Formula; Symmetry; Case; Functional; Lattice thermal conductivity along the a axis [W/(m K)]; b-direction phonon thermal conductivity kph [W/(m K)]; κL along c [W/(m K)]
Er3CuGeS7; P63; at 300 K; r2SCAN; 1.8; 1.8; 2.0